* BiTeO<sub>4</sub> (space group Cc, #9), hole transport: r2SCAN+SOC peak τ-scaled power factor σS²/τ at 300 K 15 ×10¹⁰ W/(m K² s), peak τ-scaled power factor σS²/τ at 600 K 19 ×10¹⁰ W/(m K² s), peak τ-scaled power factor σS²/τ at 900 K 20 ×10¹⁰ W/(m K² s)
* MoPO4 (space group No. 63): r2SCAN+U vibrational free energy at 50 K 93 meV per atom, vibrational free energy at 100 K 92 meV per atom, vibrational free energy at 200 K 85 meV per atom, vibrational free energy at 298 K 73 meV per atom, vibrational free energy at 600 K 4 meV per atom, vibrational free energy at 1000 K -138 meV per atom